[optB88-vdW//r²SCAN+rVV10] clean TiN(100) surface, reaction EtSH → SH* + C2H5* (EtSH = ethanethiol), 1.16 nm² of surface per supercell (remark: not checked against measurements): final-state energy with products adsorbed, relative to reactants at infinite separation = -1.29 eV
[r²SCAN+rVV10] clean Si(001)-2×1, strained by −1.5% in its plane, reaction Al (adatom) + Si (top layer) → Al (top layer) + Si (adatom) (an adatom's exchange into the top layer), 2.29 nm² cell (remark: not checked against measurements): ΔE_rxn = 0.45 eV, reaction energy to the product, at the best site found = 0.07 eV
[RPBE//rev-vdW-DF2] surface reaction AlH2* → AlH* + H* on the Al-terminated γ-TiAl(110) surface (remark: this method puts whole depositions too far uphill): reaction energy with each species adsorbed separately = -0.46 eV
[RPBE//rev-vdW-DF2] elementary step TaHF4* + * → TaF4* + H* on Al3Ta(110) with Al termination (remark: this method puts whole depositions too far uphill): reaction energy with each species adsorbed separately = 0.26 eV
[RPBE//r²SCAN+rVV10] adsorbate-free rutile-type TiO2(110), etch step *OH + *OH → *O + H2O(g) (H2O forming from OH and a neighbouring OH; once the site has reacted with 2 HF), periodic surface cell, 1.15 nm² in area (remark: not checked against measurements; other bonds change too; sensitive to the slab's thickness; the initial surface may have a lower form): reaction energy to the separated products, at the best site found = 0.29 eV
[ωB97M-V//r²SCAN+rVV10] H-covered Si(001)-2×1, strained by +3.0% in its plane, reaction H* + H* → H2(g) (recombinative desorption) with one atom from each of two neighbouring top atoms that aren't dimerised (SiH-H and SiH-H), slab model with a 2.51 nm² lateral cell (remark: not checked against measurements): E_rxn to fully separated products = 0.39 eV, E_rxn, adsorbed final state, no desorption = 0.37 eV, energy of desorption of the gaseous product = 0.02 eV
[optB88-vdW//rev-vdW-DF2] MoOBr* → MoO* + Br* on Mo(321) (remark: this method puts whole depositions too far uphill): reaction energy with each species adsorbed separately = -0.37 eV
[optB88-vdW//rev-vdW-DF2] surface dissociation step CH3CHCH* + * → CH3CCH* + H* on Ni/Si-terminated NiSi(111) (remark: not checked against measurements): reaction energy with each species adsorbed separately = 0.11 eV
[HSE06-D3(BJ)//r²SCAN+rVV10] dehydrated a-SiO2 (1.4 free OH nm⁻², strained and exposed Si), reaction Si3H8 → SiH(SiH3)2* + H* (opening one of the surface's Si-O bonds), 1.45 nm² of surface per supercell (remark: not checked against measurements; one patch of a glass that a learned potential made; the slab has a lower form): final-state energy with products adsorbed, relative to reactants at infinite separation = -1.96 eV
[rev-vdW-DF2] the reaction SiH2Cl2* → SiHCl2* + H* on Co/Si-terminated CoSi(100) precovered with 20.5 Co per nm², 1.17 nm² cell (remark: not checked against measurements; it may split as it lands; an adsorbed state may be short-lived): reaction energy with each species adsorbed separately = -2.17 eV
[r²SCAN+rVV10//rev-vdW-DF2] the reaction CH3CH* → CH2CH* + H* on Al-terminated Al3Ti(110) (remark: not checked against measurements): reaction energy with each species adsorbed separately = 0.40 eV
[optB88-vdW//r²SCAN+rVV10] clean ruthenium (0001) surface, reaction Ru(dmbd)(CO)3 → C9H9O3Ru* + H* (by C-H scission; Ru(dmbd)(CO)3 = tricarbonyl(2,3-dimethylbutadiene)ruthenium) at a full inhibitor layer of 3-hexyne (bound by hexyne → C6H9* + ½ H2; 3.2 per nm²), 1.57 nm² of surface per supercell (remark: not checked against measurements; a product has no bond to the surface, and might desorb; the inhibitors move aside, over an unknown barrier): final-state energy with products adsorbed, relative to reactants at infinite separation = 0.82 eV
[r²SCAN+rVV10//rev-vdW-DF2] elementary step NH2NH* → NH2N* + H* on β-Mo2N(001) (Mo/N termination) (remark: not checked against measurements): reaction energy with each species adsorbed separately = -0.05 eV
[r²SCAN+rVV10//rev-vdW-DF2] reaction MeCpH* → (MeCp)* + H* on Rh(111), MeCpH: 1-methylcyclopentadiene (remark: not checked against measurements; the slab's lower magnetic state isn't used): reaction energy with each species adsorbed separately = -0.66 eV
[r²SCAN+rVV10//rev-vdW-DF2] reaction IrCp(CO)* → Ir(CO)* + (Cp)* on Ir(211) (remark: this method puts whole depositions too far uphill): reaction energy with each species adsorbed separately = -0.41 eV
[r²SCAN+rVV10//rev-vdW-DF2] the reaction CoO(acac)* → Co(acac)* + O* on Co(0001), acac: acetylacetonate (remark: this method puts whole depositions too far uphill): reaction energy with each species adsorbed separately = 0.24 eV
[optB88-vdW//r²SCAN+rVV10] 4H-SiC(0001), with one OH on each top Si atom, reaction O-H* + MoOCl4 → O-MoCl4(OH)*, 0.98 nm² cell (remark: not checked against measurements; on the hexagonally stacked one of this polytype's two terraces): final-state energy with products adsorbed, relative to reactants at infinite separation = 0.55 eV
[RPBE//rev-vdW-DF2] the reaction SiHF2* → SiF2* + H* on Si-terminated tetragonal WSi2(112) (remark: not checked against measurements): reaction energy with each species adsorbed separately = -0.08 eV
[RPBE//rev-vdW-DF2] cyclo[CH(SiI2)CHCHCHCH](ads) → cyclo[CH(SiI)CHCHCHCH](ads) + I(ads) over Si-terminated Mo3Si (110) (remark: not checked against measurements): reaction energy with each species adsorbed separately = 0.04 eV
[rev-vdW-DF2//r²SCAN+rVV10] otherwise H-covered 2×1 Ge(001) under an in-plane strain of +1.5%, reaction Cl* + H* → HCl(g) (recombinative desorption) at neighbouring atoms of two dimers in one row (Ge-Cl and Ge-H), slab model with a 2.64 nm² lateral cell (remark: not checked against measurements): E_rxn to fully separated products = 1.92 eV
[r²SCAN+rVV10] Si0.5Ge0.5(100)-(2×1), with one F on each dimer atom, etch step (*Si)SiF3 + *Ge-F → *Si + *Ge + SiF4(g) (SiF4 leaving, with a neighbour's F; once the site has reacted with 2 F2), at a site where one Si atom starts bonded to F at 1.56, F at 1.59, F at 1.60, Si at 2.34 Å, 1.22 nm² cell (remark: not checked against measurements; one random arrangement of the alloy): reaction energy to the separated products, at the best site found = 0.12 eV, energy of reaction to the adsorbed products, desorption energy not included = -0.22 eV
[r²SCAN+rVV10] hydrogenated silicon-rich silicon nitride (SRN, a-SiN:H, H atomic fraction 13%) represented by Si52N56H16, reaction Si-Si + HF → Si-F + H-Si of one molecule with one Si-Si bond, scission of a representative 2.34 Å Si–Si bond, attacked end attached to 3 N and 1 Si, leaving end to 3 N and 1 Si at 94°, 101° and 129° relative to the scissile bond (remark: this method missed its lab check on reaction energies; the glass is a bond-switching model; other bonds change too): product-state energy with the free molecule plus empty glass as the zero of energy (negative = more stable) = -0.57 eV
[r²SCAN+rVV10//rev-vdW-DF2] TaNF4* → TaNF3* + F* on the N-terminated ε-TaN(10-11) surface (remark: this method puts whole depositions too far uphill): reaction energy with each species adsorbed separately = -1.07 eV
[RPBE//rev-vdW-DF2] decomposition of CH2N* into HCN* and H* over Si/Ti-terminated TiSi2(131) in the C54 phase (lattice constants ordered a < b < c) (remark: not checked against measurements; the surface itself rearranges): reaction energy with each species adsorbed separately = 0.81 eV